DFT results

With r2SCAN, we obtain for an O atom (bonded to 2 In and 1 Ga; 2.78 Å from the defect) at an O vacancy holding one H (charge -1; as H on metal; the missing O was bonded to 3 In; nearest metals In at 1.7 Å, In at 2.1 Å, In at 2.3 Å, Ga at 3.0 Å and Zn at 3.1 Å) in amorphous In-Ga-Zn oxide (In:Ga:Zn = 4:2:3) (remark: such values missed their lab check; a learned potential made the glass; it may ionize in a larger cell; metals trap two of the electrons, and in HSE06 such forms are almost never as stable as charge +1) a nuclear quadrupole coupling constant C_Q of ¹⁷O of 4.78 MHz and an electric field gradient asymmetry parameter of 0.54. With PBEsol on HSE06 geometries, we obtain for the V_N–O_N center in aluminum nitride (charge +1, spin 1/2, about Cs symmetry, nucleus: Al with 3 N at 1.85 to 1.86 Å and 1 O at 1.90 Å, 3.19 Å from the atom with the most spin) a ²⁷Al quadrupolar coupling constant of 13.6 MHz and a net spin within the atom's Voronoi cell of 0.007 electrons. Calculations on the 6-cation-layer free-standing (10-10) slab of hexagonal wurtzite GaN (P63mc) (biaxially strained by -2%, no adsorbates) with one-shot HSE06 on r²SCAN+rVV10 orbitals and geometries (remark: this method missed its lab check; the k-mesh can miss a band edge) yield an IE from the bulk valence band edge (two-face mean) of 6.57 eV. Calculations on the gas-phase dissociation HiPr-amd⁺ → CH3CHNC(CH3)NHCH(CH3)2⁺ + CH3 (parent molecule: N,N'-diisopropylacetamidine) with ωB97M-V//ωB97X-D3(BJ) (remark: not checked against measurements) yield a dissociation energy at 0 K of 0.73 eV. Calculations on a Ga atom (neighbours O at 1.81, 1.84 and 1.84 Å; H at 1.65 Å; nearest metal In at 2.97 Å; 1.65 Å from the defect) at an O vacancy holding one H (charge +1; as H on metal; the missing O was bonded to 1 Ga and 3 Zn; nearest metals Ga at 1.7 Å, Zn at 2.0 Å, Zn at 2.3 Å, Zn at 2.6 Å and Ga at 3.8 Å) in low-density amorphous InGaZnO4 (4.75 g/cm³) with LAK ΔSCF on r²SCAN geometries (remark: not checked against measurements; a learned potential made the glass; without the cell's charged background, about 0.2 eV higher per unit of positive charge) yield a Ga 2p core-level binding energy shift relative to the Ga average in the defect-free film of 0.38 eV. Calculations on the reaction O-H* + HfCl4 → O-HfCl3* + HCl on 4H-SiC(0001) with 1 ML of OH (one atop each surface Si) (0.98 nm² periodic slab model) with optB88-vdW//r²SCAN+rVV10 (remark: r2SCAN+rVV10 missed its lab check on barriers; an unconfirmed saddle; on the hexagonally stacked one of this polytype's two terraces) yield a transition-state energy relative to the adsorbed state of 0.26 eV and a TS energy relative to separated reactants of -0.80 eV. With rev-vdW-DF2 on r²SCAN+rVV10 geometries, we obtain for the reaction Si-CH3 + HF → Si-F + CH4 of one molecule with one Si-CH3 bond in low-k organosilicate glass (SiCOH) with a 2:3 CH3:Si ratio (Si27C18O45H54 supercell) (representative scissile bond of 1.83 Å, attacked Si center bearing 3 O and 1 C, departing C bearing 3 H and 1 Si, angled 108°, 111° and 113° from that bond) (remark: barely checked against measurements; the glass is a bond-switching model; probably about 0.2 eV too low, to judge by coupled cluster on molecules) a ΔE‡ (relative to the separated gas molecule and glass) of 1.47 eV and an activation barrier ΔE‡ referenced to the molecule's most stable precursor state at the bond of 1.81 eV. Calculations on a Zn_In center in indium arsenide (defect charge -1, concentration 1e20 cm⁻³, carrier-phonon scattering not included) with r²SCAN + T-matrix and Boltzmann transport (remark: this method missed its lab check on dopants that give free carriers; the defect's scattering is probably a little low; the change in the bonds probably reaches beyond the atoms calculated; the host's gap nearly or wholly closes in this functional) yield a relative lowering of the 300 K lattice thermal conductivity of 16 % and an extra thermal resistivity at T = 300 K of 7.6 m K/kW. With r²SCAN+rVV10//rev-vdW-DF2, we obtain for cyclo[CH2CH2CH2CH2CH] adsorbed on Co(0001) (remark: the same calculation in rev-vdW-DF2 missed its lab check) a ΔE_form (ref. CH4(g) and H2(g)) of 3.81 eV. Calculations on cubic indium phosphide (space group F-43m, cubic) ((111)[11-2] shear superimposed on a constant hydrostatic tensile stress of 2 GPa, other stress components relaxed, stress and strain relative to the hydrostatic state) with PBEsol yield a true shear stress at a shear strain of 42% of 4.16 GPa. With r²SCAN+rVV10//rev-vdW-DF2, we obtain for MoO(NH2)Cl2(ads) on β-Mo2N(001) (Mo/N-term.) (remark: the same calculation in rev-vdW-DF2 missed its lab check) a formation energy referenced to solid Mo and gas-phase HCl, NH3, H2O and H2 of -6.22 eV. With ωB97M-V//ωB97X-D3(BJ), we obtain for the reaction AlBr3(g) + e⁻ → AlBr2⁺(g) + Br⁻(g) + e⁻ (remark: not checked against measurements) a 0 K thermochemical limit for the reaction of 8.42 eV. With r²SCAN+rVV10, we obtain for the band of the bend of OH bonded to Si (mixed with the Si-O stretch of OH bonded to Si; motion of the slab's own bonds; the higher in wavenumber of 2 such; one mode per cell) at the reacting site before the step O-H* + SiHCl3 → O-SiHCl2* + HCl on amorphous SiO2 with 4.1 OH per nm² (1.5 nm² cell) (remark: such values missed their lab check in r2SCAN+rVV10; one small patch, and a learned potential made the glass; less sure, as it couples to atoms that were held) a harmonic frequency ω of 868 1/cm. With r²SCAN-D4//ωB97X-D3(BJ), we obtain for the electron-impact fragmentation of TeCl(NCO) gas into the positive ion TeCl⁺ and the negative ion NCO⁻ (remark: not checked against measurements) a 0 K thermochemical limit for the reaction of 7.82 eV. Calculations on the gas-phase dissociative electron attachment e⁻ + TaCl3Br → TaCl3 + Br⁻ with CCSD(T)//ωB97X-D3(BJ) (remark: not checked against measurements; a ground state's spin is unsure) yield a 0 K thermochemical limit for the reaction of 0.34 eV. Calculations on Al vacancy in Cu3Al (space group Pmmn) (with the a axis shorter than b) with r2SCAN (remark: this method missed its lab check on diffusion in compounds; its lowest form is Cu vacancy plus Cu on Al's site) yield an Em (∥ a) of 1.12 eV, a diffusion activation energy Q along the a axis, defect formation plus migration, stoichiometric composition at 300 °C of 2.47 eV, a diffusion barrier along [100] with the lowest metastable state along the pathway as the energy zero of 1.08 eV, an activated-state energy for defect transport in the a direction, measured from the unreconstructed structure of 0.95 eV, a migration barrier along b of 1.12 eV and an activation energy for diffusion along b (formation + migration), stoichiometric crystal at 300 °C of 2.47 eV.